Calculated properties

(001) Ba2PbO3 surface (space group P21/c)
functional: r²SCAN
surface energy per unit area: 0.4 J/m²

YCrGeO5 (space group Pbam)
functional: HSE
mean atomic volume: 11 A^3/atom

ordered Cs2Hg0.875Cd0.125IBr3 (space group Cm)
functional: HSEsol
magnetization M: 0.0 μB per atom

Ta2Se (space group P4/nmm)
functional: r2SCAN+rVV10
modulus of rigidity (G): 48 GPa
elastic modulus: 123 GPa

chalcopyrite silver aluminium telluride
functional: r2SCANh
formation energy: -0.5 eV per atom

PtCuSn2 (space group P-3m1)
functional: r2SCAN, with the LDA for the positron
positron bulk lifetime τb: 170.3 ps

CuIn7Ga8Sb16 (space group I-42m)
functional: r2SCAN+rVV10
mean atomic volume: 31 A^3/atom

Zn4Si2O7(OH)2·H2O (space group Imm2)
functional: HSE
computed band gap: 5.2 eV

(111) A15 triniobium tin surface (space group Pm-3n)
functional: r2SCAN+rVV10
workfunction: 4.0 eV

In2Te5(I) (space group Cc), interstitial Se
functional: the study of a defect (r2SCAN+rVV10, against HSE06's band edges)
defect formation energy for a midgap Fermi level, minimized over the allowed atomic chemical potentials: 1.05 eV
interstitial E_f at EF = Eg/2 (elemental chemical potential): 0.64 eV

Rb2AgPS4 (space group P-1)
functional: an optimally tuned hybrid (PBE-based, with a spin-orbit correction)
computed lowest direct band gap minus fundamental band gap from the optimally tuned hybrid: 0.07 eV

(10-10) La3CdAlS7 surface (space group P63)
functional: the study of adsorption in HSE06+D4 (starting from r2SCAN's structures)
E_ads of CO (HSE06+D4): -0.48 eV

Nd3Si2S8Br (space group C2/c)
functional: HSE
remark: 4f levels left out
computed smallest direct band-gap energy Eg,dir: 3.68 eV
bandgap calculated with spin–orbit coupling (SOC): 3.62 eV

(013) Ca3Ag3Ga8 surface (space group Immm)
functional: r²SCAN
workfunction: 3.3 eV

TlY(BO3)2 (space group R-3)
functional: HSE
mean atomic volume: 12 A^3/atom

PaC2 (space group I4/mmm), (110) surface
functional: r²SCAN
surface energy per unit area: 1.2 J/m²